Calculated properties

monoclinic HfO₂(-111) after fluorination to a coverage of 18.3 F/nm², one impact of a neutral 75 eV Ar atom, incident along the surface normal, aim point 0.1 Å from the topmost Hf, trajectory 0.54 Å from F (1.8 Å above the top) and 0.10 Å from a top Hf, T = 0 K by r2SCAN (remark: not checked against measurements; one trajectory, not a mean) => energy of the relaxed post-impact slab and all outgoing species at rest, relative to the initial slab plus the isolated projectile 7.66 eV
α-cristobalite SiO₂(101) with 4.9 Q³ silanols/nm², C atom (in C3H7O2V; bonded to H, O and 2 C) of the adsorbed product of the step O-VO(OiPr)2* + H → O-VO(OiPr)* + iPrOH (earlier: VO(OiPr)3 binds at O-H and loses OiPr as iPrOH), surface coverage 0.61 nm⁻² by r2SCAN ΔSCF on r2SCAN+rVV10 geometries (remark: its lab check passed, but had no case like this; the product may have lower forms) => C 1s BE (vs. E_vac of the adsorbate-free surface, one-point calibration to experiment) 291.52 eV